Computed values

bixbyite In2O3 in Ia-3, Cr on In's site, charge +1, spin 1, on the In site with 6 O at a mean 2.19 Å, about C2 symmetry, nucleus: In with 6 O at 2.16 to 2.30 Å, 3.35 Å from the atom with the most spin, mean of 2 alike | PBEsol on HSE06 geometries | ¹¹⁵In nuclear quadrupole coupling constant 190 MHz | local spin population from Voronoi analysis 0.007 electrons
amorphous In-Zn oxide (In:Zn = 1:1), O atom (bonded to 2 In and 2 Zn; 3.19 Å from the defect) at interstitial H (charge +1; as a hydroxyl; nearest metals In at 2.3 Å, Zn at 2.5 Å, In at 2.6 Å, In at 2.6 Å and In at 2.9 Å) | r²SCAN (remark: such values missed their lab check; a learned potential made the glass) | ¹⁷O C_Q 1.11 MHz | quadrupolar asymmetry parameter η_Q 0.86
Li1 Pd2 Sn1 in No. 225, r2SCAN-relaxed structure | HSE06 + Boltzmann transport with a constant relaxation time (remark: the same calculation in r2SCAN missed its lab check on Hall coefficients for a constant mean free path; the lattice has imaginary phonons at 295 K in one or more functionals) | ordinary Hall coefficient R_0 in the weak-field limit at 295 K (negative for electron-like carriers) 0.220 ×10⁻¹⁰ m³/C
the transition state of the gas-phase reaction MoO2Br2 + SiCl(OSiH3)3 → MoO2BrCl + SiBr(OSiH3)3, singlet path; second reactant: a molecular model of a chloride; surface modeled: silica | ωB97X-D3(BJ) | breaking molybdenum–bromine bond distance 2.57 Å | MBO(Mo–Br) for the breaking bond 0.70 | breaking silicon–chlorine bond distance 2.40 Å | MBO(Si–Cl) for the breaking bond 0.56 | Mo-Cl distance (forming bond) 2.55 Å | Mayer bond order of the incipient Mo···Cl bond 0.52
reaction cyclo[C(CF3)CHC(CF3)OSiHO]* → SiHOC(CF3)(CHC(CF3)(O))* on Rh(111) | optB88-vdW//rev-vdW-DF2 (remark: the same calculation in rev-vdW-DF2 missed its lab check) | forward barrier E_a,fwd, referenced to the adsorbed reactant 0.57 eV
the reaction cyclo[CCHCHCHCHCH]* → CHCHCHCHCHC* on Si-terminated C49-TiSi2(021) (axes a < c < b) | optB88-vdW//rev-vdW-DF2 (remark: the same calculation in rev-vdW-DF2 missed its lab check) | forward barrier E_a,fwd, referenced to the adsorbed reactant 1.26 eV
atomic N adsorbed on AlN(0001), with NH2 on three in four of the top Al atoms and NH3 on the rest, coverage 1.00 per nm² | rev-vdW-DF2//r2SCAN+rVV10 (remark: not checked against measurements; the slab has an unscreened polarization field; at best metastable, as a reacted form is lower in r2SCAN+rVV10) | E_ads (negative for stable adsorption) -1.26 eV | E_ad referenced to 0.5 N₂ 3.90 eV
interstitial Cu in Si-rich a-SiN:H (13 at.% H), E_F = E_g/2 above the VBM | r2SCAN+rVV10 on r2SCAN geometries (remark: not checked against measurements; the glass is a bond-switching model) | charge state with the lowest formation energy 1 e
amorphous In-Ga-Zn oxide (In:Ga:Zn = 3:1:1), In atom (bonded to 5 O and 1 H; to 6 O without the defect; 2.06 Å from the defect) at an O vacancy holding one H (charge +1; as H on metal; the missing O was bonded to 3 In and 1 Ga; nearest metals Ga at 1.7 Å, In at 2.3 Å, In at 2.6 Å, In at 2.7 Å and In at 3.3 Å) | LAK on r2SCAN geometries (remark: such values missed their lab check, which had only other elements; a learned potential made the glass) | quadrupole coupling constant C_Q of ¹¹⁵In -142 MHz
the aqueous cleavage of the Si-N bond of Si(OH)3-N(CH3)2 (a cluster model of SiCN) by F⁻, 3 further explicit waters, etchant at 1 mol/L, associative path | ωB97M-V/SMD//B3LYP-D4 (remark: this method missed its lab check; the change with temperature is unreliable; ωB97M-V's Si-N barriers are far below those from measured etch rates) | activation free energy at 80 °C (largest rise from the reactants or any earlier minimum) 59.3 kJ mol⁻¹ | log10 of the Eyring rate constant per bond (s⁻¹) at 80 °C and 1 M etchant 4.1
amorphous carbon-doped silicon oxide (SiCOH) with a methyl/Si molar ratio of unity (represented by Si₂₂C₂₂O₃₃H₆₆), reaction Si-O + HBr → Si-Br + H-O of one molecule with one Si-O bond, at one 1.64 Å bond picked for a low transition state, with the attacked Si bonded to O at 1.62, O at 1.64, O at 1.65 and C at 1.84 Å, and the leaving O to 2 Si at an angle of 127° to the bond | transition-state theory on r2SCAN+rVV10 (remark: not checked against measurements; the glass is a bond-switching model; rough, as the saddle's unstable mode wasn't resolved; no tunnelling or back reaction) | log₁₀ A (pre-exponential factor A in s⁻¹, with zero-point correction, 25 °C) 10.6 | log10(k/s⁻¹) at 400 °C, with the molecule already next to the bond 1.9 | log10 of the number of reactions per bond per second at 400 °C when equilibrated with the gas at 1 bar -1.8 | log₁₀ A (pre-exponential factor A in s⁻¹, with zero-point correction, 400 °C) 11.3 | log10(k/s⁻¹) at 900 °C, with the molecule already next to the bond 6.2 | log10 of the number of reactions per bond per second at 900 °C when equilibrated with the gas at 1 bar 1.2
Ga₂O₃ in the amorphous state, metal atom (of those within 4 Å) whose 1s level changes most at an O vacancy (charge +2) | r2SCAN ΔSCF (remark: not checked against measurements; a learned potential made the glass; without the cell's charged background, about 0.2 eV higher per unit of positive charge; some sites aren't minima in HSE06; some sites include a lasting rearrangement of the glass) | Ga 2p core-level shift (CLS) averaged over 16 Ga sites and referenced to the mean Ga binding energy in the defect-free film 0.45 eV | lowest Ga 2p chemical shift from the mean gallium binding energy in the defect-free film (16 sites where the atom is gallium) -0.83 eV | Ga 2p BE shift vs. the defect-free film's Ga mean (highest of 16 sites occupied by Ga) 1.15 eV | average Ga 2p chemical shift for gallium bonded to 4 O (12 sites, relative to the mean gallium binding energy in the defect-free film) 0.58 eV | average Ga 2p chemical shift for gallium bonded to 5 O (3 sites, relative to the mean gallium binding energy in the defect-free film) 0.33 eV
reaction Mo(CH2CHCH2)Cp(CO)2* + O* → Mo(CH2CHCH2)Cp(CO)* + CO2* on Mo(110) | RPBE//rev-vdW-DF2 (remark: this method puts whole depositions too far uphill) | reaction energy at infinite separation of the adsorbed species 1.30 eV
buckled-dimer Si₀.₅Ge₀.₅(100)p(2×2) surface without adsorbates, surface Ge atom (bonded to 2 Si and Ge; level with the surface's top heavy atom; one of 2 alike) | r2SCAN ΔSCF on r2SCAN+rVV10 geometries (remark: one random arrangement of the alloy; a 3p hole stands in for the 3d one) | Ge 3d5/2 core-electron binding energy (CEBE) relative to vacuum after calibration to a single measured line 33.38 eV | Ge 3d5/2 relative binding energy (substrate line set to zero) -0.54 eV | Ge 3d5/2 CLS in the initial-state approximation, relative to the substrate peak -0.55 eV | final-state relaxation term in BE(Ge 3d5/2) − BE(substrate Ge 3d5/2) 0.01 eV
the gas-phase reaction IrHBr2 → IrBr + HBr | ωB97M(2)//PBE0-D3(BJ) (remark: not checked against measurements; spin-orbit coupling is treated only roughly) | ΔH_298K for the reaction 260.8 kJ mol⁻¹
In9 Ni4 Y11 in No. 65, DFT-r2SCAN optimised structure, c_0 < a_0 < b_0 | GGA-PBEsol | specific Sharvin conductance, (111) plane 0.375 ×10¹⁵ S/m²
amorphous In-Ga-O with In:Ga = 1:5, H on metal at interstitial H (charge -1) | LAK on r2SCAN geometries (remark: such values missed their lab check, which had only other elements; a learned potential made the glass; some sites include a lasting rearrangement of the glass; most sites probably have a lower form) | mean magnitude of the ²H quadrupolar coupling constant C_Q over 8 sites 0.065 MHz | lowest absolute value of C_Q(²H) across 8 sites 0.042 MHz | maximum magnitude of the ²H quadrupolar coupling constant C_Q over 8 sites 0.089 MHz | ²H C_Q magnitude std. dev. (1σ, 8 sites) 0.017 MHz
isolated neutral Sc–Ti atom pair, ΔE = E_pair − ΣE_atom, lowest electronic state identified | scalar-relativistic MP2 (remark: not checked against measurements) | two-body interaction energy at 0.3 Å separation 3653.8 eV | two-body interaction energy at 0.35 Å separation 2472.1 eV | two-body interaction energy at 0.4 Å separation 1722.7 eV | two-body interaction energy at 0.45 Å separation 1240.6 eV | two-body interaction energy at 0.5 Å separation 922.5 eV | two-body interaction energy at 0.6 Å separation 538.7 eV
gas-phase dissociative ionization e⁻ + HfMe(OMe) → Hf(OMe) + CH3⁺ + 2 e⁻ | B2GP-PLYP-D3(BJ)//ωB97X-D3(BJ) (remark: not checked against measurements) | thermodynamic threshold (T = 0 K) 12.69 eV
SiO₂ in the amorphous state, reaction Si-O + HBr → Si-Br + H-O of one molecule with one Si-O bond, attack at the Si of one SiO4 unit, 1.62 Å bond taken as typical, leaving O shared by 2 Si with a bridging angle of 128° | r2SCAN+rVV10 (remark: this method missed its lab check on reaction energies; a learned potential made the glass) | reaction Gibbs energy at 25 °C and 1 bar partial pressure of each gas 1.78 eV | reaction Gibbs energy at 400 °C and 1 bar partial pressure of each gas 2.36 eV | reaction Gibbs energy at 900 °C and 1 bar partial pressure of each gas 3.10 eV
amorphous Ga-Zn-O with Ga:Zn = 2:1, Ga atom (bonded to 4 O; 2.37 Å from the defect) at an O vacancy holding one H (charge +1; as H on metal; the missing O was bonded to 2 Ga and 2 Zn; nearest metals Ga at 1.8 Å, Zn at 2.1 Å, Ga at 2.4 Å, Zn at 2.6 Å and Ga at 3.4 Å) | HSE06 on r2SCAN geometries (remark: such values missed their lab check; a learned potential made the glass; the sign means little, as η is near 1) | gallium-71 quadrupolar coupling C_Q -24.6 MHz
a-InGaZnO₄ (cooling rate 3 K/ps), 24 Zn atoms, no defects, quench #3 | r²SCAN (remark: such values missed their lab check; a learned potential made the glass) | mean absolute ⁶⁷Zn quadrupolar coupling constant C_Q over all sites 24.0 MHz | mean zinc-67 quadrupolar coupling magnitude C_Q for the 18 atoms with 4 oxygen nearest neighbours 25.0 MHz | mean zinc-67 quadrupolar coupling magnitude C_Q for the 6 atoms with 5 oxygen nearest neighbours 21.3 MHz
amorphous In-Ga-O with In:Ga = 2:1, Ga atom (neighbours O at 1.87, 1.88, 1.90 and 1.91 Å; nearest metal In at 3.14 Å; 4.4 Å from the defect) at an O vacancy (charge +1; the missing O was bonded to 4 In; nearest metals In at 2.1 Å, In at 2.2 Å, In at 2.3 Å, In at 2.7 Å and Ga at 3.6 Å) | LAK on r2SCAN geometries (remark: a learned potential made the glass; this form is never the stable one in HSE06) | integrated s spin density within the atom's PAW sphere 0.003 electrons | p-orbital spin population in the atom's PAW sphere 0.003 electrons | d-projected spin population within the atomic PAW sphere 0.001 electrons
C2* → 2 C* on the Ni(111) surface | optB88-vdW//rev-vdW-DF2 (remark: not checked against measurements) | reaction energy at infinite separation of the adsorbed species 0.37 eV
the gas-phase dissociative ionization e⁻ + ReI4 → ReI3⁺ + I + 2 e⁻ | ωB97M-V//ωB97X-D3(BJ) (remark: not checked against measurements) | thermodynamic threshold (T = 0 K) 9.79 eV
filled skutterudite BaPt₄Ge₁₂, r2SCAN-relaxed structure | r2SCAN + Boltzmann transport with a constant mean free path (remark: not checked against measurements) | relative resistivity change in a transverse magnetic field (orbital effect, averaged over three axes, B times mean free path of 100 T nm) 5.4 % | relative resistivity change in a transverse magnetic field (orbital effect, averaged over three axes, B times mean free path of 1000 T nm) 120 % | orbital magnetoresistance with field parallel to current (average of three axes, B times mean free path = 100 T nm) 2.5 % | orbital magnetoresistance with field parallel to current (average of three axes, B times mean free path = 1000 T nm) 35 %
dissociation of adsorbed SiCl₂I into SiCl₂* and I* on Si-terminated TaSi₂(10-12) | optB88-vdW//rev-vdW-DF2 (remark: not checked against measurements; the surface itself rearranges) | reaction energy at infinite separation of the adsorbed species -0.37 eV
freestanding (111)-oriented Hf₀.₅Zr₀.₅O₂ thin film 5 cation layers thick, cut from the ferroelectric orthorhombic Pca2_1 phase, polar c axis, alternating Hf/Zr planes, 2 × (O → NH) per 45 Å² surface cell on each side | PBEsol on r2SCAN+rVV10 geometries (remark: not checked against measurements; sensitive to the arrangement of H) | difference in vacuum energy level, positively poled face minus negatively poled face -1.37 eV
acetylacetone (enol) adsorbed on bare anatase TiO2(101), molecular adsorption, coverage 0.86 nm⁻² | r2SCAN+rVV10 | distortion energy of the surface on adsorption 0.32 eV | ΔE_def of the adsorbate 0.07 eV | interaction energy of the deformed adsorbate and surface -1.70 eV | adsorption energy contribution from nonlocal vdW correlation -0.43 eV
gaseous tris(methylcyclopentadienyl)scandium (Sc(MeCp)3), C atom (bonded to 3 H and C; one of 3 alike), isolated molecule | PBEsol ΔSCF on r2SCAN+rVV10 geometries (remark: its lab check passed, but lacked some of these elements) | C 1s core-electron binding energy (CEBE) relative to vacuum after calibration to a single measured line 290.50 eV | E_B(C 1s) − E_B(C 1s of C bonded to 4 H in gas-phase CH₄) -0.34 eV
monoclinic zirconium(IV) oxide, H at an interstitial site, charge 0, spin 1/2, about C1 symmetry, nucleus: Zr with 7 O at 2.13 to 2.26 Å and 1 H at 2.36 Å, with the most spin | PBEsol on HSE06 geometries (remark: not checked against measurements; this charge is never the stable one) | C_Q(⁹¹Zr) -11.5 MHz
Si₃N₄ (amorphous, 4.3 NH₂ + 4.3 NH per nm²), surface Si atom (bonded to 3 N, and to O of the adsorbate; 2.4 Å below the adsorbate-free surface's top heavy atom) beside reacted W(CO)6 (inserted into a surface Si-N bond), surface coverage 0.86 nm⁻² | PBEsol ΔSCF on r2SCAN+rVV10 geometries (remark: its lab check passed, but had no case like this; one small patch, and a learned potential made the glass; the surface is metastable, as it has a lower form; other products may be lower) | Si 2p3/2 XPS peak position on a binding-energy scale zeroed at the adsorbate-free surface's vacuum level and calibrated with one measured line 105.23 eV | Si 2p3/2 relative binding energy (substrate line set to zero) 0.12 eV